Calculated properties

According to GGA-PBEsol, Ru3CoNiAl5 [P4mm] has a lattice constant a of 2.948 Å, a lattice constant c of 14.46 Å, a density of 7.341 g/cm³, a mean distance to the nearest neighbour of 2.526 Å and a shortest distance between two atoms of 2.505 Å. According to HSE06 hybrid DFT, monoclinic Cd2 Pb1 Se4 Zn1(010) surface [Cm, No. 8] (6.4 Å thick layer) has a surface energy of 0.19 J/m2. At the HISS level, tetragonal ordered CuIn0.5Al0.5Te2(100) surface [I-42m, No. 121] (12.2 Å thick layer) shows a calculated smallest direct gap of 1.702 eV. According to GGA-PBEsol, V_Mn (q = 0) in tetragonal Cu2 Ga1 Mn1 Se4 [I-42m, No. 121] (periodic cell with 32 atoms) has a density of states within about 0.4 eV of the Fermi level of 0.497 states/eV per atom, a spin polarisation near the Fermi level of 33.04 %, a net spin moment of the cell of 10.27 μB and a largest spin moment on one atom of 3.827 μB. At the r2SCAN meta-GGA level, V_Mg (q = 0) (site 2 of 2) in tetragonal Ga2 Mg3 N8 Si3 [P-4, No. 81] (periodic cell with 32 atoms) shows a calculated widest gap near the Fermi level of 1.734 eV and a calculated gap between filled and empty levels of 0.745 eV. At the r2SCAN meta-GGA level, tetragonal Fe4 Mn1 V5(101) surface [P4/mmm, No. 123] (11.1 Å thick layer) (remark: doubtful: this method may have relaxed the cell to another structure than the given one) shows a work function of 3.99 eV. At the PET-MAD-S 1.6 (machine-learned potential) level, Bi_Ge (next to 2 Ge, 3 Si and 5 W) in triclinic ordered W0.8Mo0.2GeSi [P1, No. 1] (site fraction 1/10) shows a substitution energy of 3.28 eV. At the HSE06 hybrid DFT level, the (100) surface of La3Ni2Ge2 [Immm] (8.5 Å film) (remark: doubtful: it includes the strain energy of another functional's geometry) shows a surface energy of 1.14 J/m2. According to r2SCAN meta-GGA, tetragonal Ir1 La1 Pt1 Si2(100) surface [P4/nmm, No. 129] (6.3 Å thick layer) has a work function of 3.98 eV. According to PBEsol+DMFT, V_H (q = 0) (1-fold site) in monoclinic Cu2 F2 H3 K1 O8 P2 [C2/m, No. 12] (periodic cell with 36 atoms) has a largest lasting moment of a d shell in the paramagnet of 1.137 μB and a largest instantaneous moment of a d shell of 1.231 μB. At the HSE06 hybrid DFT level, S_Cl in orthorhombic Ba1 Cl2 O6 [Fdd2, No. 43] (site fraction 1/8) shows a lattice constant a of 11.95 Å, a lattice constant b of 13.40 Å, a lattice constant c of 7.828 Å, a mean distance from the doped site to its 3 nearest neighbours of 1.469 Å and a change in volume per atom of 0.450 %. At the HSE06 hybrid DFT level, tetragonal Pt1 Si2 Zr2 [P4/mbm, No. 127] shows a calculated band gap of 0.00 eV. According to HSE12s, C_i (q = 0) in rhombohedral Cr3 Fe1 Mo2 [R-3m, No. 166] (periodic cell with 24 atoms) has a density of states within about 0.4 eV of the Fermi level of 0.633 states/eV per atom. According to r2SCAN meta-GGA, orthorhombic Al2 Ti1(100) surface [Pmmn, No. 59] (4.6 Å thick layer) has a density of states within about 0.2 eV of the Fermi level of 1.058 states/eV per atom. At the r2SCAN meta-GGA level, tetragonal Co4 Cu1(100) surface [I4/m, No. 87] (8.2 Å thick layer) shows a mean distance to the nearest neighbour of 2.404 Å, a distance between the film's outermost nuclei of 7.502 Å and a shortest distance between two atoms of 2.343 Å. At the GGA-PBEsol level, rhombohedral ordered HfAs0.5P0.5(10-10) surface [R-3m, No. 166] (5.3 Å thick layer) shows a surface energy of 2.04 J/m2. According to r2SCAN meta-GGA, a film with its surfaces parallel to the (100) planes of Cu1 Fe1 Sb1 (thickness ≈ 8 Å, Mn substituted for the outermost Cu) has a calculated band gap of 0.00 eV. According to r2SCAN meta-GGA, Y3Zn2Ga [P4/mmm] has a calculated band gap of 0.00 eV. According to GGA-PBEsol, tetragonal Al7 Ni2 Ru5 [P4/mmm, No. 123] has an elastic constant C33 of 337.8 GPa, an elastic constant C44 of 120.9 GPa and a Poisson's ratio (Hill average) of 0.271. According to HSE03, a sheet of HgGaTeI (remark: doubtful) has an electron affinity of 3.70 eV. At the rVV10 level, rhombohedral Cd1 Cl6 Rb2 Sn1(10-10) surface [R-3, No. 148] (4.4 Å thick layer) shows an electron affinity of 2.92 eV. At the r2SCAN meta-GGA level, Re_Al in 211 MAX phase Nb2AlC (site fraction 1/8) shows a lattice constant a of 3.104 Å, a lattice constant c of 13.94 Å, a mean distance from the doped site to its 12 nearest neighbours of 2.980 Å and a change in volume per atom of -0.129 %. According to SevenNet-0 (machine-learned potential), Zr_Ni (q = 0) (6-fold site) in hexagonal B2 La1 Ni8 Zr1 [P6/mmm, No. 191] (vs. pure elements, 36 atoms/cell) has a formation energy of 0.38 eV. According to r2SCAN+SOC, monoclinic Au2 Ca3 Zn9 [C2/m, No. 12] has a density of states within about 0.4 eV of the Fermi level of 0.367 states/eV per atom. At the PBEsol+DMFT level, Sc_Hf (3-fold site) in rhombohedral C3 Cr2 Hf2 [R3m, No. 160] (doped with 12.5% scandium) shows a largest lasting moment of a d shell in the paramagnet of 0.347 μB and a largest instantaneous moment of a d shell of 1.961 μB. According to HSE06 hybrid DFT, Ni_Al (site 2 of 2) in tetragonal Al3 Mg1 Zr12 [P4/mmm, No. 123] (site fraction 1/6) has a density of states within about 0.4 eV of the Fermi level of 0.755 states/eV per atom. According to r2SCAN meta-GGA, MgCN2 [F222] has a volume of 13.9 Å³/atom. According to PBEsol+DMFT, C15 TaCo2 has a largest lasting moment of a d shell in the paramagnet of 0.273 μB and a largest instantaneous moment of a d shell of 1.498 μB. According to CHGNet 0.3.0 (machine-learned potential), the (010) surface of YSeO3F [P21/m] (3.5 Å film) has a surface energy of 0.37 J/m2. At the r2SCAN meta-GGA level, orthorhombic Mg25 Mn2 Se27 [Imm2, No. 44] (two dopants in close proximity) shows a net spin moment of the cell of 10 μB, a largest spin moment on one atom of 4.475 μB and an interaction energy of the pair (negative for attraction) of 0.014 eV. According to r2SCAN meta-GGA, orthorhombic Si1 Ti1 W1(001) surface [Pnma, No. 62] (8.0 Å thick layer) has a surface energy of 2.64 J/m2. At the N12 level, rhombohedral C3 Hf4(10-11) surface [R-3m, No. 166] (5.6 Å thick layer) (remark: doubtful: it includes the strain energy of another functional's geometry) shows a surface energy of 3.29 J/m2.